Simulation summary

According to DFT (r2SCAN), YNi3Al4O12 (Im-3) has an incompressibility of 237 GPa.
At the r2SCAN+U level, Ba2MnO3 (C2/c) shows an incompressibility of 75 GPa.
At the DFT (r2SCAN) level, MnGeTe3 (R-3) shows an incompressibility of 23 GPa.
According to DFT (r2SCAN), SrNi4B4 (P42/n) has an incompressibility of 179 GPa.